Simulation summary

Compound, Case, Method, Remark, Result
Al(CH3O)(CH3)* dissociation to Al(CH3O)* + CH3* on Al3Ta(110)-Al, -, rev-vdW-DF2, this method puts whole depositions too far uphill, ΔE of reaction with adsorbates at infinite separation 0.90 eV
bare W(110), "reaction HfCl4 → HfCl3* + Cl* at a full inhibitor layer of trimethoxy(propyl)silane (bound by Si(nPr)(OMe)3 → SiC5H13O2* + CH2O* + ½ H2; 2.0 per nm²), 1.48 nm² cell", optB88-vdW//r²SCAN+rVV10, "not checked against measurements; the inhibitors move aside, over an unknown barrier", adsorbed-product state energy with respect to the isolated reactants -1.31 eV
decomposition of the SiO adsorbate to O and Si adatoms on iridium (211), -, RPBE//rev-vdW-DF2, not checked against measurements, ΔE of reaction with adsorbates at infinite separation -0.02 eV
vitreous AlN, "reaction Al-N + HF → Al-F + H-N of one molecule with one Al-N bond, a single bond of length 2.09 Å selected for low TS energy, target Al bound to 4 N, departing N bound to 4 Al at 107°, 107° and 130° from the bond", r²SCAN on r²SCAN+rVV10 geometries, the same calculation in r2SCAN+rVV10 missed its lab check on reaction energies; a learned potential made the glass; other bonds change too; the search is unsure in glasses with a metal; the molecule falls apart with no barrier, overall reaction energy from the free gas molecule and guest-free glass to the product (negative if downhill) -2.06 eV
"fluorinated monoclinic ZrO2(-111), with 18.0 F per nm²", "etch step *ZrF5 + HF(g) → *ZrF5-F + H (on 1 O) (HF splitting its H-F bond), 1.33 nm² surface cell", r²SCAN+rVV10, "not checked against measurements; a surface atom is also pulled from its site; the surface is metastable, as it has a lower form", ΔE_rxn from isolated reactants to product 0.54 eV
"splitting off of C from adsorbed CNH, leaving adsorbed NH, on Si-terminated tetragonal MoSi2(112)", -, r²SCAN+rVV10//rev-vdW-DF2, not checked against measurements; the surface itself rearranges, ΔE of reaction with adsorbates at infinite separation -0.24 eV
amorphous SiO2 with 4.1 OH/nm², "reaction O-H* + Ru(EtCp)2 → O-Ru(EtCp)* + EtCpH (Ru(EtCp)2 = bis(ethylcyclopentadienyl)ruthenium) at a full inhibitor layer of (dimethylamino)trimethylsilane (bound by SiMe3(NMe2) + H* → SiC3H9* + C2H7N; 2.8 per nm²), 1.45 nm² supercell", r²SCAN+rVV10, not checked against measurements; one patch of a glass that a learned potential made; the slab has a lower form, adsorbed-product state energy with respect to the isolated reactants 2.69 eV; ΔEr for non-interacting reactants going to non-interacting products 2.52 eV
reaction Mo(acac)* → Mo(CH3C(O)CHC(CH2)O)* + H* on Mo(321), acac: acetylacetonate, r²SCAN+rVV10//rev-vdW-DF2, this method puts whole depositions too far uphill, ΔE of reaction with adsorbates at infinite separation -0.80 eV
the reaction Hf(NH2)I2* → HfI2* + NH2* on Hf/N-terminated HfN(100), -, RPBE//rev-vdW-DF2, this method puts whole depositions too far uphill; the program warned about an electronic state, ΔE of reaction with adsorbates at infinite separation 0.61 eV
clean (111) surface of copper, "reaction Ru(tmm)(CO)3 → Ru(tmm)(CO)2* + CO* (Ru(tmm)(CO)3 = tricarbonyl(trimethylenemethane)ruthenium) at a full inhibitor layer of acetylacetone (enol) (bound by Hacac → C5H7O2* + ½ H2; 2.7 per nm²), 1.48 nm² supercell", rev-vdW-DF2//r²SCAN+rVV10, "not checked against measurements; the inhibitors move aside, over an unknown barrier", adsorbed-product state energy with respect to the isolated reactants -0.25 eV
reaction Rh(Cp)* → Rh* + (Cp)* on Al/Rh-terminated RhAl(110), -, RPBE//rev-vdW-DF2, this method puts whole depositions too far uphill, ΔE of reaction with adsorbates at infinite separation 1.15 eV
conversion of Ti(CH3C(CH2)CH3)Br3* to TiBr3* plus CH3C(CH2)CH3* on the Al3Ti(110) slab terminated by aluminum, -, RPBE//rev-vdW-DF2, this method puts whole depositions too far uphill; the program warned about an electronic state, ΔE of reaction with adsorbates at infinite separation -0.43 eV
reaction cymene* → cyclo[C(C(CH3)2)CHCHC(CH3)CHCH]* + H* on Ru(0001), cymene: p-cymene, optB88-vdW//rev-vdW-DF2, not checked against measurements, ΔE of reaction with adsorbates at infinite separation -0.58 eV
elementary step Mo(NH3)F* → Mo(NH3)* + F* on β-Mo2N(001) (Mo/N termination), -, r²SCAN+rVV10//rev-vdW-DF2, this method puts whole depositions too far uphill, ΔE of reaction with adsorbates at infinite separation 0.30 eV
amorphous GeO2, "reaction Ge-O + H2O → Ge-OH + H-O of one molecule with one Ge-O bond, at one 1.77 Å bond picked for a low transition state and for a low product, with the attacked Ge bonded to 4 O, and the leaving O to 2 Ge at an angle of 114° to the bond", rev-vdW-DF2 on r²SCAN+rVV10 geometries, the same calculation in r2SCAN+rVV10 missed its lab check on reaction energies; a learned potential made the glass, overall reaction energy from the free gas molecule and guest-free glass to the product (negative if downhill) -0.78 eV
reaction Rh(cod)(Cp)* + O* → Rh(cod)* + cyclo[CH(O)CHCHCHCH]* on Rh(111), "cod: 1,5-cyclooctadiene", r²SCAN+rVV10//rev-vdW-DF2, this method puts whole depositions too far uphill; the slab's lower magnetic state isn't used, ΔE of reaction with adsorbates at infinite separation -1.09 eV
"GaAs(110), with one OH on each top Ga and one H on each top As", "etch step *Ga + *OH + HI(g) → *Ga-I + H2O(g) (HI turning OH into H2O), 1.35 nm² surface cell", ωB97M-V//r²SCAN+rVV10, "not checked against measurements; the surface is metastable, as it has a lower form", "energy change of reaction, separated reactants to products after desorption -1.08 eV; ΔE from separated reactants to adsorbed products, prior to desorption -1.59 eV; energy to desorb the gaseous product 0.52 eV"
amorphous Si3N4 substrate covered with NH2 at 4.3 per nm² and NH at 4.3 per nm², "etch step (*N)3Si(NH2) + HF(g) → (*N)2SiF(NH2) + *NH (HF breaking the Si-N back bond, with a neighbouring group of the surface as the proton's relay), Si center with Si-N distances of 1.73, 1.73, 1.79 and 1.79 Å before reaction, 1.79 Å bond cleaved, 1.16 nm² simulation cell", r²SCAN+rVV10, "not checked against measurements; its edge-sharing tetrahedra may be unusually reactive; one patch of a glass that a learned potential made; one site of one small amorphous model; the surface is metastable, as it has a lower form", ΔE_rxn from isolated reactants to product -2.14 eV
SiHCl3(ads) → SiHCl2(ads) + Cl(ads) on Si-terminated CoSi2(111), -, rev-vdW-DF2, not checked against measurements, ΔE of reaction with adsorbates at infinite separation -0.77 eV
the reaction CH3N(CH2)CH3* → CH3N(CH)CH3* + H* on Ni-terminated δ-Ni2Si(100) (axes b < a < c), -, optB88-vdW//rev-vdW-DF2, not checked against measurements, ΔE of reaction with adsorbates at infinite separation 0.49 eV
CHCCHCC* → CCCHCC* + H* on the Sc/Si-terminated ScSi(010) surface (lattice constants c < a < b), -, rev-vdW-DF2, not checked against measurements, ΔE of reaction with adsorbates at infinite separation 0.07 eV
amorphous HfO2 with 6.7 OH per nm², "reaction O-H* + RuCp2 → O-Ru(C5H5)* + CpH (RuCp2 = bis(cyclopentadienyl)ruthenium), 1.19 nm² cell", rev-vdW-DF2//r²SCAN+rVV10, not checked against measurements; one patch of a glass that a learned potential made, "adsorbed-product state energy with respect to the isolated reactants 0.39 eV; ΔEr for non-interacting reactants going to non-interacting products 1.59 eV; reaction energy from the separated reactants to the separated products, with the surface annealed 1.33 eV; ΔE_des (gaseous product) 1.20 eV"
clean (111) surface of platinum, "reaction Mo(CO)6 → Mo(CO)5* + CO*, 1.07 nm² supercell", rev-vdW-DF2//r²SCAN+rVV10, not checked against measurements; its electronic state is in doubt, adsorbed-product state energy with respect to the isolated reactants (with annealing of the surface) -3.18 eV
"fluorinated anatase TiO2(101), with 5.2 terminal F and 5.2 bridging F per nm²", "etch step *TiF2 + HF(g) → *TiF2-F + H (on 1 F) (HF splitting its H-F bond), 1.16 nm² cell", HSE06-D3(BJ)//r²SCAN+rVV10, not checked against measurements; other bonds change too; the product isn't quite the equation's, ΔE_rxn from isolated reactants to product -0.16 eV